Simulation summary

| Formula | Space group | Case | Functional | Remark | Nearest-neighbour Na–O distance, charge state 0 [Å] |
|---|---|---|---|---|---|
| ceria (CeO2) | Fm-3m | Na_i defect | DFT-r2SCAN | this charge state isn't settled | 2.35 |